Calculated properties

When an In atom (bonded to 5 O; 3.95 Å from the defect) at interstitial H (charge +1; as a hydroxyl; nearest metals Zn at 2.5 Å, In at 2.7 Å, Zn at 2.8 Å, Ga at 3.0 Å and Zn at 3.0 Å) in amorphous indium gallium zinc oxide with an atomic ratio of In:Ga:Zn = 1:3:2 is calculated with HSE06 on r²SCAN geometries (remark: such values missed their lab check, which had only other elements; a learned potential made the glass), the C_Q(¹¹⁵In) is 434 MHz.
When an In atom (bonded to 5 O; 3.72 Å from the defect) at an O vacancy holding one H (charge -1; as H on metal; the missing O was bonded to 1 In and 2 Ga; nearest metals Ga at 1.5 Å, Zn at 1.6 Å, Zn at 2.3 Å, Ga at 2.5 Å and Ga at 3.0 Å) in glassy InGaZnO$_4$ is calculated with HSE06 on r²SCAN geometries (remark: such values missed their lab check, which had only other elements; a learned potential made the glass; metals trap two of the electrons, and in HSE06 such forms are almost never as stable as charge +1), the C_Q(¹¹⁵In) is 293 MHz.
When an In atom (neighbours O at 2.12, 2.14, 2.15, 2.19 and 2.56 Å; H at 1.82 Å; nearest metal In at 3.13 Å; 1.82 Å from the defect) at interstitial H (charge -1; as H on metal; nearest metals In at 1.8 Å, In at 1.9 Å, Ga at 3.1 Å, In at 3.2 Å and In at 3.4 Å) in indium gallium oxide (amorphous, 3 In per 1 Ga) is calculated with HSE06 on r²SCAN geometries (remark: such values missed their lab check, which had only other elements; a learned potential made the glass; usually not the lowest form at this charge; includes a lasting rearrangement of the glass), the C_Q(¹¹⁵In) is 234 MHz and the EFG asymmetry parameter η is 0.24.
When an In atom (bonded to 5 O at 2.03 to 2.19 Å) in amorphous indium gallium zinc oxide with an atomic ratio of In:Ga:Zn = 4:2:3 (undefected host, quenched structure no. 4) is calculated with DFT-r2SCAN (remark: such values missed their lab check, which had only other elements; a learned potential made the glass; the sign means little, as η is near 1), the C_Q(¹¹⁵In) is 347 MHz and the EFG asymmetry parameter η is 0.90.
We ran DFT-r2SCAN on an In atom (bonded to 7 O; 3.90 Å from the defect) at an O vacancy (charge 0; the missing O was bonded to 1 In and 3 Zn; nearest metals In at 1.5 Å, Zn at 1.5 Å, Zn at 2.4 Å, Zn at 2.9 Å and In at 3.5 Å) in amorphous indium gallium zinc oxide with an atomic ratio of In:Ga:Zn = 5:1:6 (remark: such values missed their lab check, which had only other elements; a learned potential made the glass; it may ionize in a larger cell) and found that its C_Q(¹¹⁵In) is 176 MHz and its EFG asymmetry parameter η is 0.84.
When an In atom (with a share of the trapped electrons; neighbours O at 2.12, 2.15, 2.28, 2.28 and 2.44 Å; nearest metal In at 3.09 Å; 2.09 Å from the defect) at an O vacancy (charge 0; the missing O was bonded to 3 In; nearest metals In at 1.7 Å, In at 2.1 Å, In at 2.3 Å, In at 3.3 Å and In at 4.0 Å) in glassy In$_2$O$_3$ is calculated with HSE06 on r²SCAN geometries (remark: such values missed their lab check, which had only other elements; a learned potential made the glass; the structure isn't a minimum in HSE06; it may ionize in a larger cell), the C_Q(¹¹⁵In) is -286 MHz and the EFG asymmetry parameter η is 0.83.
We ran LAK on r²SCAN geometries on an In atom (bonded to 7 O; to 6 O without the defect; 2.64 Å from the defect) at interstitial H (charge -1; as a hydroxyl; nearest metals Ga at 2.4 Å, In at 2.6 Å, Zn at 2.7 Å, In at 2.7 Å and In at 2.9 Å) in amorphous indium gallium zinc oxide with an atomic ratio of In:Ga:Zn = 3:1:2 (remark: such values missed their lab check, which had only other elements; a learned potential made the glass; metals trap two of the electrons, and in HSE06 such forms are almost never as stable as charge +1; includes a lasting rearrangement of the glass; the sign means little, as η is near 1) and found that its C_Q(¹¹⁵In) is -266 MHz.
When an In atom (bonded to 5 O; 3.76 Å from the defect) at interstitial H (charge -1; as H on metal; nearest metals In at 1.8 Å, In at 2.3 Å, In at 2.4 Å, Zn at 2.7 Å and In at 3.4 Å) in amorphous indium gallium zinc oxide with an atomic ratio of In:Ga:Zn = 5:1:3 is calculated with LAK on r²SCAN geometries (remark: such values missed their lab check, which had only other elements; a learned potential made the glass; usually not the lowest form at this charge; includes a lasting rearrangement of the glass; the sign means little, as η is near 1), the C_Q(¹¹⁵In) is 243 MHz.
When an In atom (bonded to 6 O at 2.09 to 2.41 Å) in indium zinc oxide (amorphous, 5 In per 1 Zn) (undefected host, quenched structure no. 1) is calculated with DFT-r2SCAN (remark: such values missed their lab check, which had only other elements; a learned potential made the glass; the sign means little, as η is near 1), the C_Q(¹¹⁵In) is -185 MHz and the EFG asymmetry parameter η is 0.94.
We ran HSE06 on r²SCAN geometries on an In atom (bonded to 6 O; 2.79 Å from the defect) at interstitial H (charge +1; as a hydroxyl; nearest metals In at 2.6 Å, In at 2.8 Å, Ga at 2.8 Å, In at 2.9 Å and Ga at 3.1 Å) in amorphous indium gallium zinc oxide with an atomic ratio of In:Ga:Zn = 2:1:1 (remark: such values missed their lab check, which had only other elements; a learned potential made the glass) and found that its C_Q(¹¹⁵In) is 140 MHz.
When an In atom (bonded to 5 O; 3.63 Å from the defect) at interstitial H (charge +1; as a hydroxyl; nearest metals Zn at 2.5 Å, Zn at 2.7 Å, Ga at 2.8 Å, In at 2.8 Å and In at 2.9 Å) in amorphous In-Ga-Zn oxide (In:Ga:Zn = 2:2:1) is calculated with HSE06 on r²SCAN geometries (remark: such values missed their lab check, which had only other elements; a learned potential made the glass), the C_Q(¹¹⁵In) is 120 MHz.
We ran HSE06 on r²SCAN geometries on an In atom (bonded to 4 O and 1 H; to 5 O without the defect; 2.11 Å from the defect) at an O vacancy holding two H (charge +2; as one H on metal and a hydroxyl; the missing O was bonded to 1 In and 3 Zn; nearest metals Zn at 1.9 Å, Zn at 2.2 Å, In at 2.3 Å, Zn at 2.8 Å and Zn at 3.1 Å) in indium zinc oxide (amorphous, 1 In per 5 Zn) (remark: such values missed their lab check, which had only other elements; a learned potential made the glass) and found that its C_Q(¹¹⁵In) is 213 MHz.
When an In atom (bonded to 6 O at 2.07 to 2.33 Å) in amorphous indium gallium zinc oxide with an atomic ratio of In:Ga:Zn = 10:1:1 (undefected host, quenched structure no. 2) is calculated with LAK on r²SCAN geometries (remark: such values missed their lab check, which had only other elements; a learned potential made the glass), the C_Q(¹¹⁵In) is 204 MHz.
When an In atom (bonded to 6 O; 2.71 Å from the defect) at interstitial H (charge +1; as a hydroxyl; nearest metals In at 2.4 Å, In at 2.6 Å, In at 2.7 Å, In at 2.7 Å and Ga at 2.9 Å) in amorphous In-Ga oxide (In:Ga = 2:1) is calculated with DFT-r2SCAN (remark: such values missed their lab check, which had only other elements; a learned potential made the glass), the C_Q(¹¹⁵In) is -257 MHz and the EFG asymmetry parameter η is 0.82.
When an In atom (bonded to 7 O; to 6 O without the defect; 3.48 Å from the defect) at an O vacancy holding one H (charge -1; as H on metal; the missing O was bonded to 1 In and 2 Zn; nearest metals Zn at 1.9 Å, Zn at 2.2 Å, In at 2.4 Å, In at 2.8 Å and Zn at 3.1 Å) in amorphous indium gallium zinc oxide with an atomic ratio of In:Ga:Zn = 2:1:3 is calculated with LAK on r²SCAN geometries (remark: such values missed their lab check, which had only other elements; a learned potential made the glass; it may ionize in a larger cell; metals trap two of the electrons, and in HSE06 such forms are almost never as stable as charge +1), the C_Q(¹¹⁵In) is 196 MHz.
When an In atom (bonded to 6 O at 2.07 to 2.64 Å) in amorphous indium gallium zinc oxide with an atomic ratio of In:Ga:Zn = 2:1:2 (undefected host, quenched structure no. 4) is calculated with LAK on r²SCAN geometries (remark: such values missed their lab check, which had only other elements; a learned potential made the glass), the C_Q(¹¹⁵In) is 153 MHz.